Calculated properties

rhombohedral Mn3YO5 [R-3m] was studied in DFT (r2SCAN), where its mean atomic volume equals 12.8 Å^3/atom.
monoclinic ordered Mg0.6Cd0.4O [P21/m] was studied in DFT (r2SCAN), where its mass density equals 5.79 g/cm³, its ΔE vs. competing phases equals 66 meV atom⁻¹ and its cohesive energy (E_coh) equals 4.37 eV per atom.
the rhombohedral ZrSc6Sr7O18 (02-21) surface [R-3] was studied in DFT (r2SCAN) (remark: may be polar), where its surface energy γ equals 1.17 J m-2.
the triclinic MgLa2GeO6 (101) surface [P-1] was studied in DFT (r2SCAN), where its surface energy γ equals 1.31 J m-2.
ScAs3Se6 [P-1] was studied in r2SCAN+rVV10, where its mass density equals 5.04 g/cm³, its ΔE vs. competing phases equals 15 meV atom⁻¹ and its cohesive energy (E_coh) equals 3.54 eV per atom.
Within DFT (r2SCAN), tulameenite (CuPt2Fe) is found to have a net magnetization of 0.00 μ_B/atom.
Within DFT (r2SCAN), tetragonal GaMn2Po [I4/mmm] is found to have a mean atomic volume of 22.0 Å^3/atom.
Within r2SCAN+rVV10, PtMoS4 [P42/mcm] is found to have a mean atomic volume of 25.4 Å^3/atom.